B3LYP-D4/C-PCM gives the aqueous cleavage of the In-N bond of In(OH)2(H2O)-NHIn(OH)2(H2O) (a cluster model of InN) by OH⁻ (3 further explicit waters, etchant at 1 mol/L, hydrolysis) (remark: this method missed its lab check; the metal has fewer neighbors than in many solids, so may react far more easily than its film; the metal may hold too few waters; ωB97M-V's barriers on metals are below measured ones; forms with a further bridge, which can be much lower, were left out) an increase in Gibbs energy at 25 °C across the pair of points setting the barrier in ωB97M-V of 57.0 kJ mol⁻¹.
B3LYP-D4/C-PCM gives hydrolysis of the In–Sb bond in the InSb cluster model In(OH)2(H2O)-SbH2 by H2O in aqueous solution (3 further explicit waters, in pure water, hydrolysis) (remark: this method missed its lab check; the metal has fewer neighbors than in many solids, so may react far more easily than its film; the metal may hold too few waters; ωB97M-V's barriers on metals are below measured ones) an increase in Gibbs energy at 25 °C across the pair of points setting the barrier in ωB97M-V of 130.6 kJ mol⁻¹.
B3LYP-D4/C-PCM predicts that the aqueous oxidation of the Si-H bond of Si(OSiH3)(SiH3)(OH)-H (a cluster model of silicon with oxygen) by H2O2 (3 further explicit waters, etchant at 1 mol/L, multistep oxidation) (remark: this method missed its lab check) has an increase in Gibbs energy at 25 °C across the pair of points setting the barrier in ωB97M-V of 99.6 kJ mol⁻¹.
B3LYP-D4/C-PCM gives the breaking of the Si-Ge bond in a cluster model of SiGe, Si(GeH3)2(OH)-GeH3, on reaction with F⁻ in the aqueous phase (3 further explicit waters, etchant at 1 mol/L, associative path) (remark: this method missed its lab check; ωB97M-V's barriers for Ge and SiGe are far above those from measured etch rates) an increase in Gibbs energy at 25 °C across the pair of points setting the barrier in ωB97M-V of 61.7 kJ mol⁻¹.